First-principles data

DFT (r2SCAN) predicts that monoclinic AgAuSe₂ (P2₁/c) has a magnetic moment per atom of 0.00 μB per atom.
DFT (r2SCAN) predicts that hexagonal CsO₂Tl (P6₃/mmc) has a magnetic moment per atom of 0.00 μB per atom.